Computed values

ZrMoS4 (zirconium molybdenum sulfide) in P-6m2, #187, neutral S monovacancy (V_S) (next to 3 Mo), 54-atom cell / r2SCAN / electronic DOS in a window of about ±0.4 eV centered on the Fermi energy: 0.223 states/eV per atom
Si4Ge3C in P-43m, #215 / PBEsol / lattice parameter a: 5.232 Å
SnSi3 in P3m1, (11-20) surface, 4.0 Å film, hydrogen-capped / PBE / CBM depth below vacuum: 2.7 eV
alpha-LiBO2, N substitutional on O (N_O) (4-fold site), 1 in 16 / SCAN (remark: doubtful: it includes the strain energy of another functional's geometry) / ΔE_sub: 5.2 eV